Simulation summary

crystal, symmetry, theory, result
CrNiRh₄Ga₂, "P4/mmm, #123", r2SCAN, magnetisation 0.52 T; spin polarisation at Fermi level 52 %
RbMgAlSb₂, "C2/m, #12", r2SCAN+rVV10 shifted to the HSE06 gap, refractive index at long wavelengths 2.91; electronic permittivity 8.49; refractive index at 589 nm 3.50; birefringence at long wavelengths 0.161; birefringence at 589 nm 0.328; onset of direct absorption at 1 per μm 1.46 eV
La₂MgCSb, "P4/mmm, #123", r2SCAN, states at the Fermi level 0.38 per eV per atom
CsMo₆Se₇, "R3̄, #148", r2SCAN, states at the Fermi level 0.38 per eV per atom